Task: estimate the revM06 result for NiAs-type barium oxide (-0.8% isotropic strain within the (11$\bar{2}$0) plane).
Answer: calculated bandgap 5.40 eV
In the lab, unstrained BaO (rocksalt, Fm-3m) shows a band gap of 4.0 eV.

Q: What does r2SCAN+D3(BJ) give for W3MoSe4Te4 (space group Pm)?
A: The calculated bandgap is 0.00 eV.

Q: What does HSE06 hybrid DFT give for ZnGa$_2$SiO$_6$ (space group P$\bar{6}$m2) (P = 8 GPa)?
A: The calculated bandgap is 0.38 eV.

Q: What does DFT (PBEsol) give for ordered Cd$_{0.8}$Zn$_{0.2}$S (space group R3m) (+1.6% isotropic strain within the (0001) plane)?
A: The calculated bandgap is 1.07 eV.

Q: What does optB88-vdW give for ordered HgSnS$_{0.5}$Te$_{1.5}$ (space group Pmmm)?
A: The calculated bandgap is 0.00 eV.

Task: estimate the optB88-vdW result for HfSi$_4$C$_4$Sn (space group Cm) (biaxially strained by +3% in the (001) plane, cell otherwise fixed).
Answer: calculated bandgap 0.00 eV

Task: estimate the r2SCANh result for ilmenite-type CuVO$_3$ (space group R$\bar{3}$).
Answer: calculated bandgap 1.42 eV

Q: What does r2SCAN meta-GGA give for MgBeZn$_4$S$_6$ (space group Cm) (uniaxial strain ε = -2% along [100])?
A: The calculated bandgap is 3.26 eV.

Q: What does HISS give for UNi$_4$Al (space group F$\bar{4}$3m)?
A: The calculated bandgap is 0.00 eV.

Task: estimate the DFT (PBEsol) result for Ag$_2$MgSiS$_2$Se$_2$ (space group C2).
Answer: calculated bandgap 1.10 eV

Q: What does rev-vdW-DF2 give for Bi$_3$SbSeTe$_5$ (space group R3m)?
A: The calculated bandgap is 0.23 eV.

Q: What does BLYP give for LaZnIn (space group P6$_3$mc)?
A: The calculated bandgap is 0.00 eV.

Q: What does DFT-LDA give for Pb$_2$CdSnTe$_4$ (space group R3m) (P = 1 GPa) (remark: doubtful: the gap is so narrow that the bands may be crossed or inverted)?
A: The calculated bandgap is 0.13 eV.

Q: What does HSE06 hybrid DFT give for Sr$_3$Ga$_2$Cu$_2$O$_5$Se$_2$ (space group I4/mmm) (uniaxial strain ε = +0.5% along [100])?
A: The calculated bandgap is 1.06 eV.

Task: estimate the HSE06 hybrid DFT result for YNi$_4$Cd (space group F$\bar{4}$3m).
Answer: calculated bandgap 0.00 eV

Q: What does DFT (PBEsol) give for B$_2$SbAs (space group Cm) (Cm configuration, 50% heteroatomic pairs)?
A: The calculated bandgap is 0.58 eV.

Task: estimate the HSE06 hybrid DFT result for tantalum trialuminide (space group Fm$\bar{3}$m).
Answer: calculated bandgap 0.00 eV
Measurements on TaAl3 (I4/mmm) find a band gap of 0 eV (metallic, no gap).

Task: estimate the BEEF-vdW result for Au3Sb2 (space group Ibam).
Answer: calculated bandgap 0.00 eV

Q: What does M06-SX give for Pb3CdSe4 (space group I4/mmm) (at 4 GPa)?
A: The calculated bandgap is 0.43 eV.

Q: What does DFT (PBEsol) give for SrPtSb (space group P6$_3$/mmc)?
A: The calculated bandgap is 0.00 eV.

Q: What does DD-r2SCANH give for SiSeO (space group P3$_1$)?
A: The calculated bandgap is 4.50 eV.

Q: What does DFT (PBEsol) give for Nb$_{15}$Mn (space group Cmmm)?
A: The calculated bandgap is 0.00 eV.

Q: What does DFT (PBEsol) give for Cu$_2$CdGeS$_2$Te$_2$ (space group Fmm2) (uniaxial strain ε = +0.75% along [001])?
A: The calculated bandgap is 0.00 eV.

Q: What does HSE06 hybrid DFT give for SrLa$_2$Te$_2$F$_4$ (space group I4/mmm) (+2% strain along the [001] axis, no transverse cell relaxation)?
A: The calculated bandgap is 1.42 eV.

Task: estimate the DD-RSH-CAM result for lithium orthoantimonate (space group C2/m).
Answer: calculated bandgap 6.09 eV

Q: What does HSE06 hybrid DFT give for MgNiSn$_2$O$_6$ (space group R3) (magnetic moments reversed on every other (0001) plane)?
A: The calculated bandgap is 3.80 eV.

Task: estimate the DFT (PBEsol) result for TiWCSi (space group R3m) (biaxially strained by +2.4% in the (0001) plane, cell otherwise fixed).
Answer: calculated bandgap 0.00 eV

Task: estimate the rVV10 result for ZnHgS2 (space group P21/m) (on the lattice of CdHgS2).
Answer: calculated bandgap 0.75 eV

Q: What does rev-vdW-DF2 give for InSeCl$_7$ (space group P1) (P = 3 GPa)?
A: The calculated bandgap is 2.56 eV.

Task: estimate the DFT (PBEsol) result for Co$_2$ZnGa (space group I4/mmm).
Answer: calculated bandgap 0.00 eV

Task: estimate the r2SCAN+SOC result for CaPb$_2$S$_3$ (space group P$\bar{3}$m1).
Answer: calculated bandgap 0.98 eV

Task: estimate the HSE06 hybrid DFT result for ordered Ga$_{0.25}$Al$_{0.75}$P$_{0.5}$Sb$_{0.5}$ (space group Amm2) (uniaxial strain ε = -2% along [001]).
Answer: calculated bandgap 1.13 eV